Calculated properties

Y5IrZn4 in P4/mmm, (110) surface, 9.9 Å film by HSE12 (remark: doubtful: it includes the strain energy of another functional's geometry) → surface energy 1.19 J/m²
Bi₂In₂AuAg₃Sn₂ in P3m1 by PBEsol → theoretical band gap 0.00 eV
RhYSb in F4̄3m, Sc atom occupying an Y lattice site (Sc_Y), 1 in 8 by PBEsol → substitution energy 0.05 eV
(001)-oriented VAgBaTe₃ surface in P2₁/m, 9.5 Å film by r2SCAN → net magnetic moment 0.33 μB per atom